Simulation summary

1. beta-V2N, dilute Rh dopant: r²SCAN heat of solution of Rh 1.75 eV, heat of solution of Rh at saturation 2.12 eV, change of volume by one atom of Rh 2.4 Å³
2. C40 TaSi2 (P6422), dilute Rh solute: r²SCAN heat of solution of Rh -0.33 eV, heat of solution of Rh at saturation 1.40 eV, change of volume by one atom of Rh -3.7 Å³, binding energy of Rh with a vacancy 0.74 eV